Within DFT-PBEsol, a neutral Ge monovacancy (V_Ge) in Si7Ge (space group P-43m) (32 atoms/cell) is found to have a calculated HOMO-LUMO gap of 0.000 eV. A Sn atom occupying a Bi lattice site (Sn_Bi) (next to 3 Sb) in Bi5Sb3 (space group R3m) (doped with 10% tin) was studied in DFT (LDA), where its calculated HOMO-LUMO gap equals 0.000 eV. A neutral Ge monovacancy (V_Ge) (next to 4 Si) in SiGe (space group I-4m2) (30 atoms/cell) was studied in DFT-PBE, where its calculated HOMO-LUMO gap equals 0.000 eV. Within GFN1-xTB (tight binding), a neutral single vacancy (V_Ge) (site 1 of 2) in 4H-germanium (32 atoms/cell) is found to have a calculated HOMO-LUMO gap of 0.000 eV. An In atom occupying a Ge lattice site (In_Ge) (site 4 of 9) in Ge9Si (space group R3m) (1/36 substitution) was studied in PBE+D3, where its calculated HOMO-LUMO gap equals 0.000 eV. BiAgAsI (space group R3m) was studied in PW91, where its calculated HOMO-LUMO gap equals 0.102 eV. Within DFT (r2SCAN), a Se atom occupying an As lattice site (Se_As) (site 4 of 5) in In6PAs5 (space group Pm) (1/10 substitution) is found to have a calculated HOMO-LUMO gap of 0.000 eV. A Pb atom occupying an Y lattice site (Pb_Y) in Ga2InYN4 (space group I-4) (1/4 substitution) was studied in LAK, where its calculated HOMO-LUMO gap equals 0.000 eV. Within PBE+rVV10L, a neutral S monovacancy (V_S) in Mo2SSe3 (space group P3m1) (24 atoms/cell) is found to have a calculated HOMO-LUMO gap of 0.097 eV. Neutral Hf on the vanadium site (Hf_V) in VHfO4 (space group Pmn2_1) (24 atoms/cell) was studied in hybrid DFT (HSE06), where its calculated HOMO-LUMO gap equals 2.711 eV, its total spin moment per cell equals 3 μB and its highest spin magnetic moment among all atomic sites equals 1.012 μB. Within PBEsol0, an Ag atom occupying a Sn lattice site (Ag_Sn) in SnGeO4 (space group P-42_1m) (1/4 substitution) is found to have a calculated HOMO-LUMO gap of 0.000 eV. Within DFT (r2SCAN), Cr2VO6 (space group P4_2/mnm) is found to have a calculated HOMO-LUMO gap of 0.000 eV.